DFT results

Compound  System  Method  Remark  S incorporation energy referenced to gaseous H$_2$S minus H$_2$ (negative means exothermic) [eV]  Energy relative to adsorbed S [eV]
S in a subsurface interstitial site of stepped Ru(10$\bar{1}$5)  1.0 S atoms/nm², most stable site 2.15 to 4.3 Å deep  RPBE on rescaled rev-vdW-DF2 geometries  the same calculation in rev-vdW-DF2 missed its lab check on pure metals; a host atom moved far off its site; metastable, as a structure with a displaced host atom lies over 1 eV lower  3.88  6.17